At the SevenNet-0 (machine-learned potential) level, hexagonal Ge1 Ru3 Si2 Zr3 (P-62m) shows a lowest Γ-point phonon frequency excluding acoustic modes (imaginary reported as negative) of 69.57 cm-1.

At the r2SCAN+rVV10 level, monoclinic ordered Sb2S1.5Te1.5 (Cm) shows an average electron effective mass of 0.35 m_0.

According to GGA-PBEsol, CoOF (P41212) (spins 90° spiral) has a calculated band gap of 0.00 eV.

At the GGA-PBEsol level, orthorhombic Al4 Co2 Ir3 (Pmmm) shows a near-Fermi-level density of states (DOS, window half-width ≈ 0.2 eV) of 0.666 states/eV per atom, a DOS spin polarization near E_F of -57.41 % and a largest local magnetic moment (spin contribution) of 1.659 μ_B.

According to r²SCAN, trigonal Al3 As2 B3 Sb4 (P3m1) (-1.6% isotropic strain within the (0001) plane) has a near-Fermi-level density of states (DOS, window half-width ≈ 0.4 eV) of 0.122 states/eV per atom, a total energy per atom referenced to zero strain of 5.767 meV/atom and a direction-averaged in-plane stress σ_ip (positive for tension) of -2.627 GPa.

At the GGA-PBEsol level, orthorhombic Ca2 O4 Pt1 (Cmmm) (at p = 6 GPa) shows an average electron effective mass of 1.11 m_0.

According to GLLB-SC, monoclinic Cd5 S5 Se1 Sn1 (Cm) (same cell size and shape as Cd5ZnS5Se) has an average electron effective mass of 0.51 m_0.

At the PET-MAD-S 1.6 (machine-learned potential) level, tetragonal Hg2 S2 Sn1 Te1 (I4/mmm) (at p = 3 GPa) shows a cell volume per atom of 23.9 Å3/atom.

At the r²SCAN level, trigonal Pt2 S1 Se5 Zr1 (P3m1) (remark: doubtful: the gap is so narrow that the bands may be crossed or inverted) shows a calculated minimum vertical band gap of 0.921 eV.

According to rev-vdW-DF2, orthorhombic Mo3 Ta1 Te8 (Imm2) has a cell volume per atom of 25.5 Å3/atom.

According to GGA-PBEsol, orthorhombic ordered ScTe0.75Se0.25 (Cmmm) (Imma-type order, 42% pairs of dissimilar atoms) has a calculated band gap of 0.00 eV.

At the r²SCAN level, tetragonal Be4 Cs1 Sb3 (P4/mmm) shows an E_form of -0.01 eV/atom.